[r2SCAN+SOC] Rh2Pt (Pnma), neutral Pt vacancy, 24-atom cell, Rh-rich (remark: doubtful: it includes the strain energy of another functional's geometry): formation energy = 1.7 eV
[DFT (LDA)] monoclinic calcium metaniobate (C2/m, No. 12), neutral vacant Ca site (Vac_Ca), 36-atom supercell, referenced to the pure elements (remark: doubtful: it includes the strain energy of another functional's geometry): formation energy = 12.1 eV
[DFT (r2SCAN)] monoclinic indium gallium aluminum sulfide InGa2AlS6 (C2/c, No. 15), neutral antisite In on the Al sublattice (In_Al), 40-atom supercell, referenced to the pure elements: formation energy = 1.1 eV
[DFT (r2SCAN)] NbIr8 (I4/mmm), neutral Ir vacancy (next to 10 Ir and 2 Nb), 27-atom cell, Nb-rich: formation energy = 2.0 eV